1. Y-substituted Pbca ZrO2 (antipolar orthorhombic), Y/(all cations) = 12.5%, compensating O vacancy site fraction = 3.12%, +2% biaxial strain relative to the polar phase's (001) plane, lowest-energy orientation for this phase, one Zr28Y4O62 SQS cell: r2SCAN+rVV10 mean Bader charge on Y atoms 2.25 e, mean Bader charge on Zr atoms 2.68 e, mean Bader charge on O atoms -1.36 e